{"formula": "amorphous Ti45Ta34Si11Zr10 oxide", "xc": "r2SCAN+rVV10", "remark": "a learned potential made the glass", "mass density (ρ) [g/cm³]": 5.260, "tensile modulus [GPa]": 102, "mean coordination of the cations": 5.48, "average bond distance [angstrom]": 1.940, "ΔEf [eV atom⁻¹]": -3.18}
{"formula": "glassy Ge15Se85", "xc": "r2SCAN+rVV10", "remark": "a learned potential made the glass", "mass density (ρ) [g/cm³]": 4.236, "tensile modulus [GPa]": 14.0, "mean coordination number ⟨r⟩": 2.30, "average bond distance [angstrom]": 2.373, "ΔEf [eV atom⁻¹]": -0.0452}
{"formula": "melt-quenched amorphous Co55B22Zr18Sc5", "xc": "DFT (r2SCAN)", "remark": "a learned potential made the glass", "mass density (ρ) [g/cm³]": 7.353, "mean coordination number ⟨r⟩": 11.7, "average bond distance [angstrom]": 2.558, "ΔEf [eV atom⁻¹]": -0.181}
{"formula": "glassy 70.2ZrO2–25.1SiO2–4.7La2O3 (mol%)", "xc": "r2SCAN+rVV10", "remark": "a learned potential made the glass", "mass density (ρ) [g/cm³]": 4.877, "tensile modulus [GPa]": 125, "mean coordination of the cations": 5.94, "average bond distance [angstrom]": 2.095, "ΔEf [eV atom⁻¹]": -3.50}